DFT results

CHGNet 0.3.0 (machine-learned potential) gives ScAlN2 (R3m) (-1% biaxial strain in the (11-20) plane) an average volume per atom of 12.5 Å³ per atom. DFT-r2SCAN predicts that GeO2 (germanium dioxide) (I-4) has an E_form of -1.73 eV per atom. Experimentally, GeO2 (phase not stated) has a formation enthalpy of -538 kJ/mol, or -1.86 eV/atom (298 K). DFT-PBEsol gives ScAl2Si2 (P-3m1) an E_form of -0.32 eV per atom. Stillinger-Weber (force field) predicts that Cd2Zn3S3Se2 (R3m) has a min. optical phonon freq. at Γ (imag. as negative) of 44.32 1/cm.